DFT results

| crystal | space group | method | line resistivity at 8 nm linewidth and 300 K (square cross-section, r2SCAN) [uOhm cm] |
|---|---|---|---|
| C5Ti4V | I4/m, #87 | r²SCAN | 39.4 |